Within revTPSS, Ru1 Sb1 [Pnma] ((010) biaxial strain, ε∥ = +2.4%, ε⊥ = 0) is found to have an electronic DOS in a window of about ±0.2 eV centered on the Fermi energy of 0.941 states/eV per atom.
Pd2 Y1 Zn3 [P6/mmm] was studied in DFT (LDA), where its electronic DOS in a window of about ±0.2 eV centered on the Fermi energy equals 0.555 states/eV per atom.
Within DFT-PBEsol, Ag1 Co1 Ta2 [Pmm2] is found to have an electronic DOS in a window of about ±0.2 eV centered on the Fermi energy of 1.025 states/eV per atom, a mean Fermi velocity ⟨vF⟩ of 2.621 10⁵ m/s, a spin polarization near the Fermi level of -1.46 % and a largest single-site spin moment (m_max) of 0.146 μ_B.
Pd4 Si3 Sr2 Zn1 [P-4m2] was studied in DFT (r2SCAN), where its electronic DOS in a window of about ±0.2 eV centered on the Fermi energy equals 0.480 states/eV per atom.
Within OFR2, Cu1 Pt1 Ru1 Ti1 [Pmmm] (at p = 6 GPa) is found to have an electronic DOS in a window of about ±0.2 eV centered on the Fermi energy of 0.902 states/eV per atom and a mean Fermi velocity ⟨vF⟩ of 2.659 10⁵ m/s.
Within DFT (LDA), S5 Sn1 Te1 V2 [P3m1] is found to have an electronic DOS in a window of about ±0.2 eV centered on the Fermi energy of 0.793 states/eV per atom, a spin polarization near the Fermi level of -12.39 % and a largest single-site spin moment (m_max) of 0.259 μ_B.
Within SCAN+rVV10, Lu3ZnN [P4/mmm] (remark: doubtful: the cell isn't fully relaxed) is found to have an electronic DOS in a window of about ±0.2 eV centered on the Fermi energy of 0.820 states/eV per atom.
Within vdW-DF2, Ag1 Cu1 Fe1 Pt1 [I-4m2] is found to have an electronic DOS in a window of about ±0.2 eV centered on the Fermi energy of 0.828 states/eV per atom, a mean Fermi velocity ⟨vF⟩ of 2.625 10⁵ m/s, a spin polarization near the Fermi level of -66.12 % and a largest single-site spin moment (m_max) of 3.009 μ_B.
Within DFT (r2SCAN), Pb1 Ti3 [Cmcm] is found to have an electronic DOS in a window of about ±0.2 eV centered on the Fermi energy of 0.964 states/eV per atom.
Fe2CoGe [P4/mmm] was studied in rVV10, where its electronic DOS in a window of about ±0.2 eV centered on the Fermi energy equals 0.901 states/eV per atom, its mean Fermi velocity ⟨vF⟩ equals 1.908 10⁵ m/s, its spin polarization near the Fermi level equals -63.17 %, its Hill-averaged shear modulus GH equals 38.68 GPa, its E_VRH equals 108.3 GPa and its C11 equals 205.4 GPa.
V2WMn2 [R-3m] (on the lattice of V2WMo2) was studied in r²SCAN+rVV10 (remark: doubtful), where its electronic DOS in a window of about ±0.2 eV centered on the Fermi energy equals 0.771 states/eV per atom, its spin polarization near the Fermi level equals -17.14 % and its largest single-site spin moment (m_max) equals 3.492 μ_B.
Within hybrid DFT (HSE06), Au1 Cu3 Sn6 [R-3m] is found to have an electronic DOS in a window of about ±0.2 eV centered on the Fermi energy of 0.365 states/eV per atom.
Within DFT-PBEsol, CoCu3Al6 [P3m1] (-1% uniaxial strain along [1-100]) is found to have an electronic DOS in a window of about ±0.2 eV centered on the Fermi energy of 0.192 states/eV per atom, an energy relative to the unstrained structure of 0.901 meV per atom and an axial stress under uniaxial loading (tensile positive) of -1.956 GPa.
manganese aluminum (MnAl) [P4/mmm] (under uniaxial strain of +3% in the [110] direction, other dimensions fixed) was studied in DFT-PBEsol, where its electronic DOS in a window of about ±0.2 eV centered on the Fermi energy equals 0.555 states/eV per atom, its mean Fermi velocity ⟨vF⟩ equals 4.472 10⁵ m/s, its spin polarization near the Fermi level equals -41.79 %, its largest single-site spin moment (m_max) equals 2.308 μ_B, its energy relative to the unstrained structure equals 7.933 meV per atom and its axial stress under uniaxial loading (tensile positive) equals 6.901 GPa. When unstrained MnAl (τ, P4/mmm) is measured, the ordered moment is 1.94 μB (for Mn).
B2 Ni4 Pd1 Pt1 [Amm2] ((001) biaxial strain, ε∥ = +1.6%, ε⊥ = 0) was studied in WC, where its electronic DOS in a window of about ±0.2 eV centered on the Fermi energy equals 0.685 states/eV per atom.
Lu2 Pd3 Si4 Zn1 [P-4m2] was studied in hybrid DFT (HSE06) (remark: doubtful), where its electronic DOS in a window of about ±0.2 eV centered on the Fermi energy equals 0.258 states/eV per atom.
Within DFT (r2SCAN), Ir4 Sn1 Zn3 [I4/mmm] is found to have an electronic DOS in a window of about ±0.2 eV centered on the Fermi energy of 0.239 states/eV per atom.
Within r²SCAN+D3(BJ), Hf3 S5 Te1 [P3m1] (+2.4% equibiaxial strain in (0001)) is found to have an electronic DOS in a window of about ±0.2 eV centered on the Fermi energy of 0.163 states/eV per atom, an energy relative to the unstrained structure of 12.01 meV per atom and a direction-averaged in-plane stress σip (positive for tension) of 3.481 GPa.
Ir2 Ni2 Ru3 [R-3m] (+2% equibiaxial strain in (10-10)) was studied in DFT-PBEsol, where its electronic DOS in a window of about ±0.2 eV centered on the Fermi energy equals 1.328 states/eV per atom, its energy relative to the unstrained structure equals 19.29 meV per atom and its direction-averaged in-plane stress σip (positive for tension) equals 11.42 GPa.
Within DFT (LDA), ZrPtSe3Te [Cm] (at 1.5 GPa) is found to have an electronic DOS in a window of about ±0.2 eV centered on the Fermi energy of 0.266 states/eV per atom.
Within SCAN+rVV10, Ru2 Ta1 Zr1 [P4/mmm] (ε_[100] = +1.2%, uniaxial) is found to have an electronic DOS in a window of about ±0.2 eV centered on the Fermi energy of 0.829 states/eV per atom, a mean Fermi velocity ⟨vF⟩ of 3.371 10⁵ m/s, an energy relative to the unstrained structure of 4.134 meV per atom and an axial stress under uniaxial loading (tensile positive) of 3.437 GPa.
HfZrSi2 [P4/mmm] (+1% uniaxial strain along [100]) was studied in DFT (LDA), where its electronic DOS in a window of about ±0.2 eV centered on the Fermi energy equals 0.255 states/eV per atom and its mean Fermi velocity ⟨vF⟩ equals 3.788 10⁵ m/s.
Au6 Mg1 Pd1 [I4/mmm] (-2.4% equibiaxial strain in (001)) was studied in v2-sregTM, where its electronic DOS in a window of about ±0.2 eV centered on the Fermi energy equals 0.285 states/eV per atom.
CeIr3B [Pm-3m] (-0.8% biaxial strain in the (001) plane) was studied in DFT-PBEsol (remark: doubtful), where its electronic DOS in a window of about ±0.2 eV centered on the Fermi energy equals 1.666 states/eV per atom.
Ga1 Ni1 Ta1 [P-62m] ((0001) biaxial strain, ε∥ = +2%, ε⊥ = 0) was studied in DFT-PBEsol, where its electronic DOS in a window of about ±0.2 eV centered on the Fermi energy equals 0.516 states/eV per atom, its energy relative to the unstrained structure equals 13.69 meV per atom and its direction-averaged in-plane stress σip (positive for tension) equals 8.069 GPa.
Within vdW-DF2, cobalt(III) selenide (Co₂Se₃) [P2₁/m] is found to have an electronic DOS in a window of about ±0.2 eV centered on the Fermi energy of 0.537 states/eV per atom.
Within DFT-PBEsol, Al6 Co1 Ni1 Pt2 [Pm] ((001) biaxial strain, ε∥ = +4.5%, ε⊥ = 0) is found to have an electronic DOS in a window of about ±0.2 eV centered on the Fermi energy of 0.340 states/eV per atom, an energy relative to the unstrained structure of 60.18 meV per atom and a direction-averaged in-plane stress σip (positive for tension) of 13.17 GPa.
Within vdW-DF-cx, InAl2 [P-3m1] (-3% biaxial strain in the (0001) plane) is found to have an electronic DOS in a window of about ±0.2 eV centered on the Fermi energy of 0.401 states/eV per atom and a mean Fermi velocity ⟨vF⟩ of 12.96 10⁵ m/s.
As1 Au1 Se1 [P2₁/m] was studied in WC, where its electronic DOS in a window of about ±0.2 eV centered on the Fermi energy equals 0.456 states/eV per atom.
delafossite PdCoO2 [R-3m] (+1% uniaxial strain along [0001]) was studied in DFT-PBEsol, where its electronic DOS in a window of about ±0.2 eV centered on the Fermi energy equals 0.180 states/eV per atom, its mean Fermi velocity ⟨vF⟩ equals 4.808 10⁵ m/s, its energy relative to the unstrained structure equals 1.390 meV per atom and its axial stress under uniaxial loading (tensile positive) equals 4.663 GPa.
Al4 Co2 Rh1 Ru1 [I4/mmm] (+1.5% equibiaxial strain in (001)) was studied in DFT (r2SCAN) (remark: doubtful: the average over energy may be far from the value at the Fermi level itself, and can even change the other way), where its electronic DOS in a window of about ±0.2 eV centered on the Fermi energy equals 0.249 states/eV per atom.
CaMg2Ir [Cmcm] (+1% biaxial strain in the (001) plane) was studied in DFT (r2SCAN), where its electronic DOS in a window of about ±0.2 eV centered on the Fermi energy equals 0.388 states/eV per atom, its energy relative to the unstrained structure equals 1.235 meV per atom and its direction-averaged in-plane stress σip (positive for tension) equals 0.915 GPa.